Q: What does r²SCAN with a full core hole give for an O atom (neighbours Ga at 1.79 Å (which has 4 O), Ga at 1.87 Å (5 O), Zn at 1.91 Å (4 O)) in a-InGaZnO4 at a low density of 5.24 g/cm³ (defect-free, quenched sample 3, 1 eV broadening, energy scale calibrated to ZnO's measured peak) (remark: not checked against measurements; a learned potential made the glass)?
A: The O K-edge XAS peak cross-section (1st of 3 peaks) is 1.05 Mb, the cross section at the 2nd of 3 maxima in the O K-edge NEXAFS is 1.16 Mb and the O K-edge XANES intensity at the top of peak 3 of 3 (as a cross section) is 0.43 Mb.

Task: estimate the r²SCAN with a full core hole result for an O atom (neighbours Zn at 1.87 Å (which has 4 O), Zn at 1.89 Å (4 O), Zn at 1.89 Å (5 O); 1.98 Å from the defect) at an O vacancy (charge +2; the missing O was bonded to 1 Ga and 3 Zn; nearest metals Zn at 1.8 Å, Zn at 2.3 Å, Zn at 2.3 Å, Ga at 2.3 Å and Ga at 3.2 Å) in amorphous InGaZnO_x (In/Ga/Zn molar ratio 1/1/4) (1 eV broadening, energy scale calibrated to ZnO's measured peak) (remark: not checked against measurements; a learned potential made the glass; includes a lasting rearrangement of the glass).
Answer: O K-edge XAS peak cross-section (1st of 3 peaks) 0.96 Mb, cross section at the 2nd of 3 maxima in the O K-edge NEXAFS 0.47 Mb and O K-edge XANES intensity at the top of peak 3 of 3 (as a cross section) 0.36 Mb

Task: estimate the r²SCAN with a full core hole result for an O atom (neighbours Zn at 2.02 Å (which has 4 O), Ga at 2.10 Å (5 O), In at 2.22 Å (6 O), In at 2.24 Å (6 O)) in amorphous InGaZnO_x (In/Ga/Zn molar ratio 3/1/2) (defect-free, quenched sample 2, 1 eV broadening, energy scale calibrated to ZnO's measured peak) (remark: not checked against measurements; a learned potential made the glass).
Answer: O K-edge XAS peak cross-section (1st of 3 peaks) 1.06 Mb, cross section at the 2nd of 3 maxima in the O K-edge NEXAFS 0.86 Mb and O K-edge XANES intensity at the top of peak 3 of 3 (as a cross section) 0.69 Mb

Task: estimate the r²SCAN with half a core hole result for an O atom (neighbours Zn at 1.90 Å (which has 5 O), In at 2.04 Å (5 O), In at 2.09 Å (6 O)) in amorphous In-Ga-Zn oxide (In:Ga:Zn = 1:1:2) (defect-free, quenched sample 1, rearranged to a lower form, 1 eV broadening, energy scale calibrated to ZnO's measured peak) (remark: not checked against measurements; a learned potential made the glass).
Answer: O K-edge XAS peak cross-section (1st of 4 peaks) 0.84 Mb, cross section at the 2nd of 4 maxima in the O K-edge NEXAFS 0.80 Mb, O K-edge XANES intensity at the top of peak 3 of 4 (as a cross section) 0.78 Mb and O K-edge XAS peak cross-section (peak 4 of 4) 0.54 Mb

Task: estimate the r²SCAN with half a core hole result for an O atom (neighbours In at 2.08 Å (which has 4 O), In at 2.09 Å (5 O), In at 2.63 Å (6 O); 3.28 Å from the defect) at an O vacancy (charge 0; the missing O was bonded to 3 In and 1 Ga; nearest metals In at 1.9 Å, In at 2.2 Å, In at 2.5 Å, Ga at 3.1 Å and Ga at 3.5 Å) in amorphous indium gallium oxide with an atomic In:Ga ratio of 3:1 (1 eV broadening, energy scale calibrated to ZnO's measured peak) (remark: not checked against measurements; a learned potential made the glass; it may ionize in a larger cell; includes a lasting rearrangement of the glass).
Answer: O K-edge XAS peak cross-section (1st of 2 peaks) 0.81 Mb and cross section at the 2nd of 2 maxima in the O K-edge NEXAFS 0.85 Mb

Q: What does r²SCAN with half a core hole give for an O atom (of a hydroxyl; neighbours In at 2.19 Å (which has 5 O), In at 2.48 Å (6 O), In at 2.56 Å (6 O); H at 0.969 Å; 0.97 Å from the defect) at interstitial H (charge +1; as a hydroxyl; nearest metals Zn at 2.3 Å, Zn at 2.5 Å, In at 2.6 Å, Zn at 2.9 Å and In at 2.9 Å) in amorphous indium zinc oxide with an atomic In:Zn ratio of 1:1 (1 eV broadening, energy scale calibrated to ZnO's measured peak) (remark: not checked against measurements; a learned potential made the glass)?
A: The O K-edge XAS peak cross-section (1st of 3 peaks) is 1.30 Mb, the cross section at the 2nd of 3 maxima in the O K-edge NEXAFS is 1.02 Mb and the O K-edge XANES intensity at the top of peak 3 of 3 (as a cross section) is 0.56 Mb.

Task: estimate the r²SCAN with a full core hole result for an O atom (neighbours Ga at 1.85 Å (which has 5 O), Zn at 1.91 Å (4 O), In at 2.13 Å (7 O)) in amorphous InGaZnO_x (In/Ga/Zn molar ratio 1/2/1) (defect-free, quenched sample 2, 1 eV broadening, energy scale calibrated to ZnO's measured peak) (remark: not checked against measurements; a learned potential made the glass).
Answer: O K-edge XAS peak cross-section (1st of 4 peaks) 1.22 Mb, cross section at the 2nd of 4 maxima in the O K-edge NEXAFS 0.80 Mb, O K-edge XANES intensity at the top of peak 3 of 4 (as a cross section) 0.60 Mb and O K-edge XAS peak cross-section (peak 4 of 4) 0.47 Mb

Task: estimate the r²SCAN with half a core hole result for an O atom (neighbours Ga at 1.86 Å (which has 4 O), Ga at 1.89 Å (5 O), Ga at 2.09 Å (5 O)) in amorphous Ga2O3 (defect-free, quenched sample 3, 1 eV broadening, energy scale calibrated to ZnO's measured peak) (remark: not checked against measurements; a learned potential made the glass).
Answer: O K-edge XAS peak cross-section (1st of 2 peaks) 1.24 Mb and cross section at the 2nd of 2 maxima in the O K-edge NEXAFS 1.12 Mb

Task: estimate the LAK with a full core hole on r²SCAN geometries result for an O atom (neighbours Ga at 1.86 Å (which has 4 O), Ga at 1.97 Å (5 O), In at 2.11 Å (6 O); 2.4 Å from the defect) at an O vacancy (charge 0; the missing O was bonded to 2 Ga and 1 Zn; nearest metals Zn at 1.5 Å, Ga at 1.6 Å, Ga at 2.3 Å, Ga at 2.5 Å and Ga at 3.4 Å) in amorphous InGaZnO_x (In/Ga/Zn molar ratio 2/1/1) (1 eV broadening, energy scale calibrated to ZnO's measured peak) (remark: not checked against measurements; a learned potential made the glass).
Answer: O K-edge XAS peak cross-section (1st of 3 peaks) 0.88 Mb, cross section at the 2nd of 3 maxima in the O K-edge NEXAFS 0.67 Mb and O K-edge XANES intensity at the top of peak 3 of 3 (as a cross section) 0.45 Mb

Q: What does LAK with a full core hole on r²SCAN geometries give for an O atom (neighbours Ga at 1.99 Å (which has 5 O), In at 2.11 Å (6 O), In at 2.15 Å (6 O), In at 2.24 Å (6 O)) in amorphous InGaZnO_x (In/Ga/Zn molar ratio 3/1/1) (defect-free, quenched sample 4, 1 eV broadening, energy scale calibrated to ZnO's measured peak) (remark: not checked against measurements; a learned potential made the glass)?
A: The O K-edge XAS peak cross-section (1st of 2 peaks) is 1.31 Mb and the cross section at the 2nd of 2 maxima in the O K-edge NEXAFS is 0.84 Mb.

Q: What does r²SCAN with a full core hole give for an O atom (neighbours Zn at 1.96 Å (which has 3 O), Zn at 1.97 Å (4 O), In at 2.11 Å (5 O), In at 2.16 Å (5 O); 2.71 Å from the defect) at an O vacancy (charge 0; the missing O was bonded to 2 In and 2 Zn; nearest metals Zn at 1.7 Å, In at 1.8 Å, In at 2.0 Å, Zn at 2.4 Å and Zn at 3.1 Å) in amorphous InGaZnO_x (In/Ga/Zn molar ratio 5/1/6) (1 eV broadening, energy scale calibrated to ZnO's measured peak) (remark: not checked against measurements; a learned potential made the glass)?
A: The O K-edge XAS peak cross-section (1st of 4 peaks) is 1.08 Mb, the cross section at the 2nd of 4 maxima in the O K-edge NEXAFS is 0.96 Mb, the O K-edge XANES intensity at the top of peak 3 of 4 (as a cross section) is 0.49 Mb and the O K-edge XAS peak cross-section (peak 4 of 4) is 0.38 Mb.

Task: estimate the r²SCAN with half a core hole result for an O atom (neighbours Ga at 1.88 Å (which has 4 O), In at 2.10 Å (5 O), In at 2.11 Å (4 O); 2.62 Å from the defect) at an O vacancy (charge 0; the missing O was bonded to 4 In; nearest metals In at 1.7 Å, In at 1.9 Å, In at 2.4 Å, In at 2.7 Å and In at 3.5 Å) in amorphous InGaZnO_x (In/Ga/Zn molar ratio 4/1/1) (1 eV broadening, energy scale calibrated to ZnO's measured peak) (remark: not checked against measurements; a learned potential made the glass).
Answer: O K-edge XAS peak cross-section (1st of 2 peaks) 1.21 Mb and cross section at the 2nd of 2 maxima in the O K-edge NEXAFS 0.42 Mb

Q: What does r²SCAN with half a core hole give for an O atom (neighbours Ga at 1.95 Å (which has 3 O), In at 2.23 Å (6 O), In at 2.23 Å (6 O), In at 2.37 Å (6 O); 2.6 Å from the defect) at an O vacancy (charge 0; the missing O was bonded to 1 In and 2 Ga; nearest metals Ga at 1.7 Å, Ga at 1.7 Å, In at 2.5 Å, In at 2.9 Å and Ga at 3.2 Å) in amorphous indium gallium oxide with an atomic In:Ga ratio of 1:1 (1 eV broadening, energy scale calibrated to ZnO's measured peak) (remark: not checked against measurements; a learned potential made the glass)?
A: The O K-edge XAS peak cross-section (1st of 2 peaks) is 1.40 Mb and the cross section at the 2nd of 2 maxima in the O K-edge NEXAFS is 0.87 Mb.